DFT results

* alpha-VO(TeO3) (P21/c): r2SCAN+U electron density-of-states effective mass 3.8 m₀, effective density of states in the conduction band at room temperature 1.8e+20 per cm³, E(next same-spin CB) − E(lowest CB) 0.00 eV, E_CBM(opposite spin) − E_CBM 0.65 eV, effective mass of holes 2.7 m₀, valence band DOS mass 2.0 m₀
* orthorhombic Au1 Hg1 Te3 U1 (#63): r2SCAN+rVV10 DOS at the Fermi level 0.31 per eV per atom